Calculated properties

Ga/Pd(100) (single adatom); PBEsol; shortest distance to an Pd atom at the transition state of the lowest-barrier hop: 2.37 Å; adatom z coordinate at the saddle point of the easiest hop, with the clean surface's topmost atom at z = 0: 1.91 Å; QTAIM (Bader) charge at the saddle point of the lowest-barrier hop: 0.50 e; magnitude of the adatom's Hirshfeld spin moment at the transition state of the lowest-barrier hop: 0.00 μB